DFT results

* TiCu2Al (Fm-3m), Ca substituting for Ti, 1 in 8: r2SCAN meta-GGA energy of substitution 0.80 eV
* Heusler ZrAu2In (Fm-3m), Pt substituting for Au, 1 in 16: HSE06 hybrid DFT (remark: doubtful) energy of substitution -1.22 eV
* InAl3B4As8 (Cm), S substituting for As (site 6 of 8), 1 in 24: PET-MAD-S 1.6 (machine-learned potential) energy of substitution 0.25 eV
* PdYZn (No. 157), Hf atom occupying an Y lattice site, 1-in-9 replacement: HSE06 hybrid DFT energy of substitution 0.90 eV
* C₂Hf₃N₄Zr₃ (No. 156), Ge atom occupying a C lattice site (next to 6 Zr), 1-in-6 replacement: r2SCAN meta-GGA energy of substitution 3.85 eV
* CrH₆Sc₂ (No. 225), Mn atom occupying a Cr lattice site, 1-in-4 replacement: r2SCAN meta-GGA energy of substitution -0.33 eV
* NTi₃Zn₃ (No. 227), Zr atom occupying a Ti lattice site, 1-in-12 replacement: r2SCAN meta-GGA energy of substitution 0.13 eV
* HfMo₃Se₂Te₆ (No. 156), As atom occupying a Te lattice site (site 5 of 6), 1-in-24 replacement: rev-vdW-DF2 (remark: doubtful: it includes the strain energy of another functional's geometry) energy of substitution 0.72 eV
* stannite-type Cu₂Se₄SnZn, Zr atom occupying a Cu lattice site, 1-in-10 replacement: GAM (remark: doubtful: it includes the strain energy of another functional's geometry) energy of substitution 0.11 eV
* CaNb₂O₆Sr (No. 121), Bi atom occupying a Ca lattice site, 1-in-4 replacement: r2SCAN meta-GGA energy of substitution 6.06 eV
* Al₂CrGa (No. 139), Sb atom occupying a Cr lattice site, 1-in-8 replacement: MACE-MPA-0 (machine-learned potential) energy of substitution 2.45 eV
* alpha′-Ag₃In (No. 221), Ni atom occupying an Ag lattice site, 1-in-24 replacement: vdW-DF2 energy of substitution 0.45 eV